DFT results

Calculations on Cd₈Cu₁₆RuS₂₄Si₇Te₈ (Cm, monoclinic) with r2SCANh yield a computed band gap of 1.19 eV.

Calculations on Cs₃LiSi₄ (Pnma, orthorhombic) with r2SCAN yield a computed band gap of 1.60 eV.

Calculations on CaYO(BO3) (Pnma) with HSE06 yield a computed band gap of 6.06 eV.

With DD-RSH-CAM with spin-orbit coupling, we obtain for LiSr3YMg7N8 (P3m1) a computed band gap of 3.51 eV.

With DD-r2SCANH with spin-orbit coupling, we obtain for F₆SbTl (R-3, rhombohedral) a computed band gap of 7.90 eV.

With DD-r2SCANH, we obtain for Si₇C₇H₉ (Cm, monoclinic) a computed band gap of 4.45 eV.

Calculations on Al₃La₃Ni₂Ru (P-62m, hexagonal) with r2SCAN yield a computed band gap of 0.00 eV.

With DD-r2SCANH, we obtain for Al₃BeC₃₆LiSi₃₃ (Cm, monoclinic) a computed band gap of 3.37 eV.